Li32Te15 (Im-3m) (no spin) was studied in r2SCAN+rVV10, where its computed band gap equals 1.32 eV.
Within RPBE, the (001) surface of Mn8Sn5 (Pnma) is found to have an adsorption energy of H by RPBE of -0.39 eV, an adsorption energy of Cl by RPBE of -1.34 eV and an adsorption energy of H less that of Cl by RPBE of 0.95 eV.
Within r2SCAN, FeAl2SiN4 (Pmn21) is found to have a computed band gap of 1.00 eV.
tetragonal Al1 Ir2 Na1 Ni2 Rb1 Si3 (P4mm) was studied in r2SCAN+rVV10, where its density equals 6.61 g/cm³, its energy above competing phases equals 155 meV/atom, its cohesive energy equals 4.92 eV/atom and its states at Fermi level equals 0.44 per eV per atom.
TiWCo6 (P4/mmm) was studied in r2SCAN, where its volume equals 11.4 Å³/atom.
Within r2SCAN, Zr3NbMoMnGe3 (Immm) is found to have a formation energy of -0.68 eV/atom.
Within PBEsol, the (001) face of tetragonal Al1 F1 S1 (P42/mmc) (remark: may be polar) is found to have a surface energy of 2.37 J/m2.
orthorhombic Ir8 K24 O33 (Fmm2) was studied in r2SCAN, where its shear modulus equals 20 GPa and its Young's modulus equals 51 GPa.
triclinic Ge1 S16 Se15 Si16 (P1) was studied in vdW-DF3-opt2, where its formation energy equals -0.48 eV/atom.
PbCdRu2O7 (Imma) (double counting: following, kelvin: 900) was studied in r2SCAN+DMFT at 900 K, paramagnetic, where its paramagnet's gap by DMFT equals 0.0 eV.
Within r2SCAN, hexagonal C18 Cs1 Ga9 O6 Ta6 Ti24 (P-62m) is found to have a density of 6.44 g/cm³, an energy above competing phases of 34 meV/atom, a cohesive energy of 6.53 eV/atom and a states at Fermi level of 0.39 per eV per atom.
Within r2SCAN+rVV10, rhombohedral In2 S1 Sc2 (R-3m) is found to have an elongation of the equilibrium shape of 1.08, a flatness of the equilibrium shape of 1, a share of the equilibrium shape on its main form of face of 55 %, a mean surface energy of the equilibrium shape of 0.89 J/m², a formation energy of a 5 nm particle of -0.874 eV per atom and a sphericity of the equilibrium shape of 0.89.
When Pt1 S1 Sn1 (orthorhombic) is measured, the density is 10.06 g/cm³ (X-ray density). Within r2SCAN+rVV10, orthorhombic Pt1 S1 Sn1 (Pca21) is found to have a density of 9.94 g/cm³, an energy above competing phases of -114 meV/atom and a cohesive energy of 4.90 eV/atom.
cubic Ag3 Nb1 S4 (P-43m) was studied in r2SCAN+rVV10, where its formation energy equals -0.51 eV/atom.
Within r2SCAN, the (0001) surface of Ti2Cu2O (P-3m1) is found to have a surface energy of 1.37 J/m2.
Within HSE06, cubic Mg1 Ni2 O3 (Fm-3m) (remark: the magnetic order is undecided) is found to have a magnetic moment of 0.22 μB/atom.
Sr2RuO4 (Pbam) (face: (2 0 1)) was studied in a search for surface states (r2SCAN), where its computed part of the gap that surface states fill equals 0.04 eV, its computed reach of filled surface states into the gap equals 0.01 eV and its computed reach of empty surface states into the gap equals 0.03 eV.
Within r2SCAN+rVV10, rhombohedral Ca1 Mg3 O5 Zn1 (R3m) is found to have a shear modulus of 97 GPa and a Young's modulus of 242 GPa.
CsBaTa3Ru8In2Sn5 (Pmm2) was studied in r2SCAN+rVV10, where its energy above competing phases equals 81 meV/atom.
hexagonal B1 Na3 O3 (P63/m) was studied in r2SCAN, where its hole self-trapping energy equals 0.92 eV and its depth of the self-trapped hole's level equals 2.10 eV.
Within HSE06, SbO(AsO4) (P212121) is found to have a computed band gap of 4.09 eV.
The (01-15) surface of KNbO2 (R3m) was studied in r2SCAN (remark: may be polar), where its surface energy equals 1.06 J/m2.
A H_i center in orthorhombic Br2 Cl1 Rb1 Sn1 (Pnma) was studied in r2SCAN, against HSE06's band edges, where its defect's donor level, below the conduction-band bottom equals 1.40 eV, its defect's acceptor level, above the valence-band top equals 0.32 eV, its defect's deepest level, from the nearer band edge equals 0.32 eV and its formation energy of interstitial H⁺ at the valence-band top equals 1.13 eV.
Within r2SCAN, hexagonal B2 Ir3 Si1 Zr3 (P-62m) is found to have a density of 11.53 g/cm³, an energy above competing phases of 98 meV/atom, a cohesive energy of 7.12 eV/atom and a states at Fermi level of 0.41 per eV per atom.